Within r2SCAN with HSE06 band edges, a missing O atom in orthorhombic BIT (Aea2, #41) (8b site (0.06, 0.18, 0.44), under growth conditions most favorable to the defect) (remark: further charges may be stable; By its imaginary polar vibration the perfect crystal would distort at 0 K, and these numbers are for the undistorted form) is found to have a formation energy with Fermi level at valence band top (charge +2) of -3.28 eV, a formation energy with Fermi level at valence band top (charge +1) of -0.11 eV and a formation energy with Fermi level at valence band top (charge 0) of 2.71 eV.

Within r2SCAN+rVV10, electron self-trapping in W2MoSe2S4 (P-6m2, #187) (remark: no self-trapped carrier was found) is found to have a trapping energy of 0.00 eV.